First-principles data

formula  space group  system  method  remark  highest Γ-point phonon frequency [cm⁻¹]
ZnSn3O4  Pmm2  -  vdW-DF-C09  without LO-TO splitting  542
InLaF6  Fm-3m, #225  +2% biaxial strain in the (001) plane, other dimensions held  PBEsol  without LO-TO splitting  545
Ag2MgSiTe4  I-42m, #121  -3% biaxial strain in the (100) plane, other dimensions held  MACE-MPA-0 (machine-learned potential)  without LO-TO splitting  340
In2Pd4Mg3  P-3m1, #164  -  PET-MAD-S 1.6 (machine-learned potential)  without LO-TO splitting  287